DFT results

Crystal & Space group & System & Functional & Remark & Result \\
\hline
Ru1 Si1 & Fm-3m, no. 225 & - & PBE & doubtful & DOS within ~0.2 eV of EF 0.250 states/eV per atom; mean Fermi velocity ⟨vF⟩ 2.981 10⁵ m/s \\
Li2Si & R-3m & -3% uniaxial strain along [0001], other dimensions held & PBE & - & DOS within ~0.2 eV of EF 0.194 states/eV per atom \\
PtCu2Al3 & P4/mmm & +2.25% shear strain between [001] and [100] & PBE & - & DOS within ~0.2 eV of EF 0.259 states/eV per atom \\
C4 Nb1 Ta3 & Cmmm, no. 65 & -3% strain along [010], no Poisson relaxation & rev-vdW-DF2 & - & DOS within ~0.2 eV of EF 0.316 states/eV per atom; strain energy 26.33 meV per atom; σ (uniaxial, tension positive) -27.13 GPa \\
C3 Ge1 Pb3 Sn1 & Pmm2, no. 25 & uniaxially strained by -2.25% along [100] & r2SCAN & - & DOS within ~0.2 eV of EF 0.177 states/eV per atom; σ (uniaxial, tension positive) -2.486 GPa \\
Co1 Li1 O2 & P4/mmm, no. 123 & - & PBE & doubtful & DOS within ~0.2 eV of EF 0.638 states/eV per atom; relative energy E_rel (reference: R-3m structure) 197.6 meV per atom \\
Co1 Ge1 Ir1 Si1 & P2_1, no. 4 & uniaxially strained by +2% along [001] & PBEsol & doubtful: the average over energy may be far from the value at the Fermi level itself, and can even change the other way & DOS within ~0.2 eV of EF 0.309 states/eV per atom \\
Hf3 P2 S3 & P-62m, no. 189 & +3.6% strain along [11-20], no Poisson relaxation & r2SCAN+rVV10 & - & DOS within ~0.2 eV of EF 0.126 states/eV per atom \\